{"formula": "Ag(111)/LaBO3(011) interface", "xc": "r2SCAN+rVV10", "remark": "this method failed a lab check: work of separation", "work of separation W_sep [J m-2]": 0.563}
{"formula": "Immm LiC(011) on Pnma Sb2Se3(101), fit 2", "xc": "r2SCAN+rVV10", "work of separation W_sep [J m-2]": 0.229, "shortest interatomic distance across the interface [Å]": 2.64, "interfacial dipole [eV]": -0.539}
{"formula": "P-3m1 La2O3(0001) on C2/c ZnSiO3(100)", "xc": "r2SCAN+rVV10", "work of separation W_sep [J m-2]": 1.28, "shortest interatomic distance across the interface [Å]": 1.86, "interfacial dipole [eV]": -0.433}
{"formula": "tetragonal ZrO2(001)/Ag2BaSnS4(001) interface", "xc": "r2SCAN+rVV10", "work of separation W_sep [J m-2]": 0.504, "shortest interatomic distance across the interface [Å]": 2.45, "interfacial dipole [eV]": 0.422}
{"formula": "Ir2Zr2Ca", "sg": "I4/mmm", "case": "(103) slab", "xc": "r²SCAN", "surface formation energy [J m-2]": 1.48}
{"formula": "Ni2Si(100)/BaSi2O5(100) interface", "xc": "r2SCAN+rVV10", "remark": "this method failed a lab check: work of separation", "work of separation W_sep [J m-2]": 0.741}
{"formula": "MoSi2N4/GaS bilayer", "xc": "r2SCAN+rVV10 with HSE06 band edges", "remark": "this method failed a lab check: barrier for holes", "valence band step from the top layer to the bottom layer [eV]": -0.842}
{"formula": "Ti2AlN(0001)/cubic C(111) interface", "xc": "r2SCAN+rVV10", "shortest interatomic distance across the interface [Å]": 2.09}
{"formula": "TiRu(111) contact on Sb2S3(100)", "xc": "r2SCAN+rVV10 with HSE06 band edges", "remark": "this method failed a lab check: a barrier's change between two metals on one substrate", "Schottky barrier Φ_n [eV]": 1.01, "Schottky barrier Φ_p [eV]": 0.778}
{"formula": "Mn3FeP4", "sg": "Pm", "case": "(210) surface", "xc": "r²SCAN", "surface formation energy [J m-2]": 1.39}
{"formula": "Pm-3m MgPd(111) on Fd-3m Pd13Te3(111)", "xc": "r2SCAN+rVV10", "work of separation W_sep [J m-2]": 3.42, "shortest interatomic distance across the interface [Å]": 2.63, "Φ(film) − Φ(substrate) [eV]": -1.25}
{"formula": "Ti3Sc5N8", "sg": "R-3m", "xc": "r²SCAN", "formation energy from the elements [eV per atom]": -2.09}
{"formula": "Pt(110)/MgAl2O4(110) interface", "xc": "r2SCAN+rVV10", "remark": "this method failed a lab check: work of separation", "work of separation W_sep [J m-2]": 1.39}
{"formula": "LaPtGe2", "sg": "Immm", "case": "partner: MgO(001)", "xc": "r2SCAN+rVV10", "adhesion energy per unit area on MgO(001) at the r²SCAN+rVV10 level [J m-2]": 0.72, "wetting ratio with the (001) surface of MgO calculated using r2SCAN with rVV10 nonlocal correlation": 0.27, "interfacial energy with MgO(001) (r2SCAN+rVV10) [J m-2]": 1.86}
{"formula": "AlAs(110)/ScN(100) interface", "xc": "r2SCAN+rVV10", "work of separation W_sep [J m-2]": 0.661, "shortest interatomic distance across the interface [Å]": 1.96, "interfacial dipole [eV]": 1.82}
{"formula": "Xe(110)/ZnSnAs2(110) interface", "xc": "r2SCAN+rVV10", "work of separation W_sep [J m-2]": 0.206, "shortest interatomic distance across the interface [Å]": 3.63, "interfacial dipole [eV]": -0.451}